Calculated properties

[r2SCAN meta-GGA] RbLiO2 (P2_1/c, No. 14): depth of the self-trapped hole's level = 2.87 eV, hole self-trapping energy = 1.28 eV
[r2SCAN meta-GGA] Rb6K2Na3InAl4F24 (Cm, No. 8): depth of the self-trapped hole's level = 4.17 eV, hole self-trapping energy = 2.02 eV
[r2SCAN meta-GGA] AgTaF6 (P42/mcm): depth of the self-trapped hole's level = 2.71 eV, hole self-trapping energy = 1.30 eV
[r2SCAN meta-GGA] Ba3Hf2O7 (I4/mmm, No. 139): depth of the self-trapped hole's level = 1.46 eV, hole self-trapping energy = 0.48 eV, depth of the level of a hole self-trapped on O = 1.46 eV
[r2SCAN meta-GGA] K6Si2H5S4F (C2): depth of the self-trapped hole's level = 1.80 eV, hole self-trapping energy = 0.83 eV
[r2SCAN meta-GGA] Mg3Zn16AlO(OH)20F19 (P1): depth of the self-trapped hole's level = 2.54 eV, hole self-trapping energy = 1.02 eV
[r2SCAN meta-GGA] Sc2O3 (R-3c, No. 167): depth of the self-trapped hole's level = 1.59 eV, hole self-trapping energy = 0.54 eV
[r²SCAN+rVV10] CdCON2H4Cl2 (P-1, No. 2): depth of the self-trapped hole's level = 2.12 eV, hole self-trapping energy = 0.79 eV